Simulation summary

LaO4Ta (P2/c) by LAK (remark: doubtful: it includes the strain energy of another functional's geometry) → enthalpy of formation -3.65 eV/atom
ordered Hf0.5Ti0.5V5 (C2/m) by DFT (PBEsol) → enthalpy of formation 0.09 eV/atom
ordered In0.5Ga0.5S (P21/m) by DFT (PBEsol) → enthalpy of formation -0.50 eV/atom
BiBrCaS2 (C2/m) by DFT (r2SCAN) → enthalpy of formation -1.46 eV/atom
Ge4IrNi4PdSi2 (I4mm) by DFT (r2SCAN) → enthalpy of formation -0.15 eV/atom
Ge8Se3STe4, sheet by rMS-RPBEl (remark: doubtful: it includes the strain energy of another functional's geometry) → enthalpy of formation -0.06 eV/atom
ClF3PdRb2 (Amm2) by PET-MAD-S 1.6 (machine-learned potential) → enthalpy of formation -2.21 eV/atom
CuNi4Pt5 (P4/mmm) by MACE-MPA-0 (machine-learned potential) → enthalpy of formation -0.10 eV/atom
Au2Mg4Pd (R-3m) by SOGGA → enthalpy of formation -0.54 eV/atom
Mo3WTe8 (Pm) by OFR2 (remark: doubtful: it includes the strain energy of another functional's geometry) → enthalpy of formation -0.25 eV/atom
ordered GaSe0.75S0.25 (Cm) by rVV10 → enthalpy of formation -0.60 eV/atom
Ag3Al2GaS6 (P31m) by DFT (PBEsol) → enthalpy of formation -0.63 eV/atom
CaCl3Rb (P4/mbm) by DFT (PBEsol) → enthalpy of formation -2.32 eV/atom
SrAgTeF (P4/nmm) by PBEsol+D3(BJ) (remark: doubtful: it includes the strain energy of another functional's geometry) → enthalpy of formation -1.94 eV/atom
Ga4In2SeTe5 (Cm), ultrathin sheet, thickness 1 layer by PET-OMAD-S+D3(BJ) (machine-learned potential) → enthalpy of formation -0.15 eV/atom
Se4VZr (P2/m), ultrathin sheet, thickness 1 layer by r2SCAN+D3(BJ) → enthalpy of formation -1.05 eV/atom